Formula & Symmetry & Case & Method & Result \\
\hline
InGeS3 & P-31m & - & DD-RSH-CAM with spin-orbit coupling & calculated E$_g$^dir − E$_g$ (DD-RSH-CAM) 0.76 eV \\
Li$_2$Se$_3$Si & Cc, No. 9 & - & r2SCAN+rVV10 & cell volume per atom 22.5 Å³ per atom \\
IrMnZr & Imma, No. 74 & (103) face & DFT (r2SCAN) & work function φ 4.06 eV \\
BiSc$_2$Se & R$\bar{3}$m, No. 166 & - & DFT (r2SCAN) & square root of the Fermi-surface average of v_F² 4.78 10⁵ m/s; a-axis plasma frequency 3.97 eV; intraband plasma frequency for b-axis polarisation 3.97 eV; plasma frequency ω$_p$ along c 2.89 eV \\